Computed values

crystal	system	theory	remark	result
interstitial H near the interface of SiO2 on the polar faces of Al0.25Ga0.75N	3.6 Å into amorphous SiO2 from interface 1 (metal-polar Al0.25Ga0.75N(0001)/SiO2), bonded to 1 O at charge +1 and to 1 Si at charge -1	HSE06 hybrid DFT	one site in one model; a metastable level; the defect moves or rebonds away from this site; not converged with the cell's size; this method missed its lab check	thermodynamic charge-state transition energy (0/-1) from the valence band top of Al0.25Ga0.75N 1.42 eV; Ec − E(0/-1), Al0.25Ga0.75N 2.30 eV; 0/-1 trap level above the valence band edge of amorphous SiO2 2.43 eV; depth of the (0/-1) defect level below the conduction band edge of amorphous SiO2 5.04 eV
N vacancy decorated with 2 H atoms in the interfacial region of Si3N4 on the polar faces of Al0.25Ga0.75N	1.2 Å into a-Si3N4 from interface 1, where Si3N4 meets the metal-polar (0001) face of Al0.25Ga0.75N	HSE06 hybrid DFT	one site in one model; a metastable level; this method missed its lab check	thermodynamic charge-state transition energy (0/-1) from the valence band top of Al0.25Ga0.75N 3.03 eV
aluminum vacancy near the interface of (0001)-oriented Al0.25Ga0.75N with Al2O3	d = 6.0 Å from interface 1 into Al0.25Ga0.75N, (0001) Ga-face of Al0.25Ga0.75N abutting Al2O3, NN: 4 N	TASK	one site in one model; a metastable level in HSE06; the defect moves or rebonds away from this site; a broken-symmetry spin state; the same calculation in HSE06 missed its lab check	thermodynamic charge-state transition energy (+2/+1) from the valence band top of Al0.25Ga0.75N 0.33 eV